{"formula": "HfO2 on SiO2/Si(110)", "case": "Hf atom (bonded to 5 O at 1.97 to 2.16 Å; 2.1 Å from the defect's centre; 3.2 Å into the amorphous HfO2 from the SiO2/HfO2 interface nearest the channel's upper face) at an O vacancy (charge 0; 2.9 Å into the amorphous HfO2 from the SiO2/HfO2 interface nearest the channel's upper face) in a stack", "xc": "r2SCAN ΔSCF on HSE06 geometries", "remark": "atoms' shifts narrowly missed their lab check; one small model of the interface; without the defect, a final state kept from drawing electrons into an empty level; a final state kept from drawing electrons into an empty level; the frozen core made Hf's shifts 21% too large in test molecules", "Hf 4f core-level shift (CLS) referenced to the same atom in the defect-free cell [eV]": -0.52}
{"formula": "HfO2 on In2O3 (both amorphous)", "case": "Hf atom (bonded to 5 O at 1.95 to 2.50 Å and 1 N at 2.22 Å; bonded to the added N; 1.0 Å into the amorphous HfO2 from the interface) at an O vacancy with added NH (charge +5; spin moment 1 μB; 1.3 Å into the amorphous In2O3 from the interface) in a stack", "xc": "HSE06 ΔSCF", "remark": "atoms' shifts narrowly missed their lab check; one small model of the interface; the mean of any spin-split line; includes a wider rearrangement of the stack; atoms move off their sites; the passivant doesn't stay bonded at the defect; the frozen core made Hf's shifts 21% too large in test molecules", "Hf 4f core-level shift with respect to the mean binding energy in the interior of a-HfO2 without the defect [eV]": 1.07}
{"formula": "HfO2 on SiO2 (both amorphous)", "case": "Hf atom (bonded to 8 O at 2.10 to 2.42 Å; 4.6 Å from the defect's centre; 2.0 Å into the amorphous HfO2 from the interface) at interstitial O (charge +2; 5.4 Å into the amorphous HfO2 from the interface) in a stack", "xc": "r2SCAN ΔSCF on HSE06 geometries", "remark": "atoms' shifts narrowly missed their lab check; one small model of the interface; includes a wider rearrangement of the stack; the frozen core made Hf's shifts 21% too large in test molecules", "Hf 4f core-level shift (CLS) referenced to the same atom in the defect-free cell [eV]": 0.12}
{"formula": "beta-silicon nitride", "case": "Hf(Si)–v(N) complex, charge +3, on the N site with 3 Si at 1.73 Å, atom: Hf with 6 N at 1.98 to 2.94 Å, part of the defect", "xc": "r2SCAN ΔSCF", "remark": "such values missed their lab check, which had only other elements; the frozen core may make Hf's shifts 10 to 20% too large", "Hf 4f XPS chemical shift vs. Hf on the Si site (q = 0) [eV]": 2.87, "initial-state contribution to the Hf 4f core-level shift relative to substitutional Hf on the Si site in charge state 0 [eV]": 3.05, "final-state screening term in ΔEB(Hf 4f) relative to Hf_Si(q = 0) [eV]": -0.18}
{"formula": "orthorhombic Hf0.5Zr0.5O2 capacitor with TiN(111) electrodes and an excess of 5.6 oxygen atoms per nm²", "case": "Hf atom (bonded to 6 O at 2.05 to 2.43 Å and 1 N at 2.09 Å; bonded to the added N; 2.8 Å into the orthorhombic Hf0.5Zr0.5O2 from the electrode's outer plane that the polarization points towards) at N on O's site (1.5 Å outside the electrode's outer plane that the polarization points towards) in a stack", "xc": "LAK ΔSCF on r2SCAN geometries", "remark": "atoms' shifts narrowly missed their lab check; one small model of the interface; the oxide has a head-to-head domain wall; without the defect, a final state screened by an electron from the metal, up to 1 eV under the poorly screened one; a final state screened by an electron from the metal, up to 1 eV under the poorly screened one; the frozen core made Hf's shifts 21% too large in test molecules", "Hf 4f core-level shift (CLS) referenced to the same atom in the defect-free cell [eV]": -0.44}
{"formula": "baddeleyite (zirconia)", "case": "Hf(Zr)–Sc(Zr) complex, charge -1, atom: Hf with 7 O at 2.06 to 2.26 Å, part of the defect", "xc": "PBEsol ΔSCF on r2SCAN geometries", "remark": "such values missed their lab check, which had only other elements; the frozen core may make Hf's shifts 10 to 20% too large", "Hf 4f XPS chemical shift vs. Hf on the Zr site (q = 0) [eV]": -0.18}
{"formula": "amorphous HfO2 on monolayer MoS2", "case": "Hf atom (bonded to 7 O at 2.06 to 2.27 Å; 3.0 Å from the defect's centre; 2.9 Å into the amorphous HfO2 from the interface) at interstitial H (charge +1; 5.4 Å into the amorphous HfO2 from the interface) in a stack", "xc": "PBEsol ΔSCF on HSE06+D3(BJ) geometries", "remark": "atoms' shifts narrowly missed their lab check; one small model of the interface; the frozen core made Hf's shifts 21% too large in test molecules", "Hf 4f core-level shift with respect to the mean binding energy in the interior of a-HfO2 without the defect [eV]": 0.09, "Hf 4f binding energy shift due to initial-state effects, relative to the line averaged over the interior of the amorphous HfO2 before the defect is introduced [eV]": 0.11, "Hf 4f CLS, screening part (ref. mean line inside defect-free a-HfO2) [eV]": -0.02}
{"formula": "amorphous HfO2 on amorphous InGa3Zn2O8", "case": "Hf atom (bonded to 5 O at 2.04 to 2.40 Å and 1 N at 2.04 Å; bonded to the added N; 2.4 Å into the amorphous HfO2 from the interface) at an O vacancy with added N (charge -1; 1.0 Å into the amorphous HfO2 from the interface) in a stack", "xc": "HSE06 ΔSCF", "remark": "atoms' shifts narrowly missed their lab check; one small model of the interface; the frozen core made Hf's shifts 21% too large in test molecules", "Hf 4f core-level shift with respect to the mean binding energy in the interior of a-HfO2 without the defect [eV]": -0.66}
{"formula": "HfO2 on GaN(0001)", "case": "Hf atom (bonded to 5 O at 1.90 to 2.23 Å and 1 Ga at 2.96 Å; 1.9 Å from the defect's centre; 1.9 Å into the amorphous HfO2 from the interface at the Ga face (0001) of GaN) at an O vacancy (charge 0; 2.5 Å into the amorphous HfO2 from the interface at the Ga face (0001) of GaN) in a stack", "xc": "PBEsol ΔSCF on HSE06 geometries", "remark": "atoms' shifts narrowly missed their lab check; one small model of the interface; atoms move off their sites; the frozen core made Hf's shifts 21% too large in test molecules", "Hf 4f core-level shift with respect to the mean binding energy in the interior of a-HfO2 without the defect [eV]": -0.31, "Hf 4f binding energy shift due to initial-state effects, relative to the line averaged over the interior of the amorphous HfO2 before the defect is introduced [eV]": -0.14, "Hf 4f CLS, screening part (ref. mean line inside defect-free a-HfO2) [eV]": -0.17}
{"formula": "amorphous HfO2 on monolayer WSe2", "case": "Hf atom (bonded to 6 O at 1.97 to 2.29 Å; 3.3 Å from the defect's centre; 3.2 Å into the amorphous HfO2 from the interface) at an O vacancy with added F (charge +1; 0.5 Å into the amorphous HfO2 from the interface) in a stack", "xc": "PBEsol ΔSCF on HSE06+D3(BJ) geometries", "remark": "atoms' shifts narrowly missed their lab check; one small model of the interface; includes a wider rearrangement of the stack; atoms move off their sites; the frozen core made Hf's shifts 21% too large in test molecules", "Hf 4f core-level shift (CLS) referenced to the same atom in the defect-free cell [eV]": 0.06, "ΔEB^initial(Hf 4f) vs. the same atom without the defect [eV]": 0.03, "screening part of the defect-induced Hf 4f core-level shift (same atom, with vs. without the defect) [eV]": 0.03}